Simulation summary

formula & case & theory & remark & ⁷¹Ga quadrupolar coupling constant C_Q [MHz] & η_Q \\
\hline
amorphous In-Ga oxide (In:Ga = 1:1) & Ga atom (with a share of the trapped electrons; neighbours O at 1.86, 1.88 and 2.13 Å; nearest metal Ga at 2.58 Å; 1.56 Å from the defect) at an O vacancy holding one H (charge -1; as H on metal; the missing O was bonded to 1 In and 2 Ga; nearest metals Ga at 1.6 Å, Ga at 1.6 Å, In at 2.3 Å, In at 3.4 Å and Ga at 3.6 Å) & LAK on r2SCAN geometries & such values missed their lab check; a learned potential made the glass; metals trap two of the electrons, and in HSE06 such forms are almost never as stable as charge +1 & 36.0 & 0.51 \\